Compound & Case & Theory & Remark & Result \\
\hline
amorphous 1:4:1 indium-gallium-zinc oxide & O atom (bonded to 2 Ga and 1 Zn at 1.86 to 1.89 Å), pristine, quenched model 5 & r²SCAN with semicore states & such values missed their lab check; a learned potential made the glass & quadrupole coupling C_Q of ¹⁷O 4.98 MHz \\
amorphous 2:1:2 indium-gallium-zinc oxide & O atom (bonded to 3 In and 1 Zn; 3.63 Å from the defect) at interstitial H (charge +1; as a hydroxyl; nearest metals Zn at 2.5 Å, In at 2.7 Å, Zn at 2.7 Å, In at 2.8 Å and In at 3.5 Å) & HSE06 on r²SCAN geometries & such values missed their lab check; a learned potential made the glass; includes a lasting rearrangement of the glass & quadrupole coupling C_Q of ¹⁷O 2.78 MHz \\
amorphous gallium zinc oxide with an atomic Ga:Zn ratio of 2:1 & O atom (bonded to 1 Ga and 2 Zn; to 1 Ga and 3 Zn without the defect; 2.80 Å from the defect) at an O vacancy holding one H (charge -1; as H on metal; the missing O was bonded to 2 Ga and 1 Zn; nearest metals Zn at 1.8 Å, Ga at 1.8 Å, Ga at 2.4 Å, Ga at 3.0 Å and Ga at 3.2 Å) & LAK on r²SCAN geometries & such values missed their lab check; a learned potential made the glass; it may ionize in a larger cell; metals trap two of the electrons & quadrupole coupling C_Q of ¹⁷O 3.85 MHz \\
amorphous indium gallium oxide with an atomic In:Ga ratio of 3:1 & O atom (bonded to 3 In and 1 Ga; 3.01 Å from the defect) at interstitial H (charge -1; as H on metal; nearest metals Ga at 1.7 Å, In at 2.3 Å, Ga at 2.9 Å, Ga at 3.2 Å and In at 3.3 Å) & r²SCAN & such values missed their lab check; a learned potential made the glass; usually not the lowest form at this charge; the sign means little, as η is near 1 & quadrupole coupling C_Q of ¹⁷O -1.64 MHz; field-gradient asymmetry η 0.94 \\
amorphous indium zinc oxide with an atomic In:Zn ratio of 1:5 & O atom (bonded to 1 In and 3 Zn at 2.02 to 2.30 Å), pristine, quenched model 3 & r²SCAN with semicore states & such values missed their lab check; a learned potential made the glass; the sign means little, as η is near 1 & quadrupole coupling C_Q of ¹⁷O -2.42 MHz \\
amorphous In-Ga-Zn oxide (In:Ga:Zn = 1:1:2) & O atom (bonded to 1 In and 3 Zn; 3.30 Å from the defect) at an O vacancy holding one H (charge -1; as H on metal; the missing O was bonded to 1 In, 1 Ga and 2 Zn; nearest metals In at 1.7 Å, Zn at 2.1 Å, Zn at 2.2 Å, Ga at 2.6 Å and Ga at 3.5 Å) & LAK on r²SCAN geometries & such values missed their lab check; a learned potential made the glass; metals trap two of the electrons, and in HSE06 such forms are almost never as stable as charge +1 & quadrupole coupling C_Q of ¹⁷O -3.35 MHz \\
amorphous In-Ga-Zn oxide (In:Ga:Zn = 10:1:1) & O atom (bonded to 4 In; 3.97 Å from the defect) at interstitial H (charge +1; as a hydroxyl; nearest metals In at 2.8 Å, In at 2.9 Å, In at 2.9 Å, In at 3.0 Å and In at 3.0 Å) & r²SCAN & such values missed their lab check; a learned potential made the glass; includes a lasting rearrangement of the glass; the sign means little, as η is near 1 & quadrupole coupling C_Q of ¹⁷O 1.86 MHz; field-gradient asymmetry η 0.91 \\
amorphous indium gallium oxide with an atomic In:Ga ratio of 1:1 & O atom (bonded to 4 In at 2.15 to 2.30 Å), pristine, quenched model 7 & LAK on r²SCAN geometries & such values missed their lab check; a learned potential made the glass & quadrupole coupling C_Q of ¹⁷O 2.58 MHz \\